According to r²SCAN+rVV10, the reaction O-WCl4* + H2 → O-WHCl3* + HCl (co-reactant's ligand exchange; following O-H* + WCl5 → O-WCl4* + HCl; the grafted W is bonded to one O and one OH of the surface) on α-cristobalite SiO₂(101) with 4.9 single Si-OH groups per nm² (in-plane supercell area 1.63 nm²) has a d(H–Cl) at the TS (bond formed) of 1.45 Å, a d(W–H) at the TS (bond formed) of 1.79 Å, a transition-state interatomic distance of the H–H bond broken in the reaction of 1.10 Å, a TS bond length of the W–Cl bond that is cleaved of 2.71 Å and a lower bound on the imaginary frequency of the transition state of 152 1/cm.